Computed values

| formula | symmetry | method | real part of the dielectric function at 633 nm | imaginary relative permittivity (2nk) at 633 nm |
|---|---|---|---|---|
| Mg5AgZn2 | I4/mcm | DFT-r2SCAN | -29 | 14 |
| Ca2Al3Ge | Pmm2 | DFT-r2SCAN | 11 | 21 |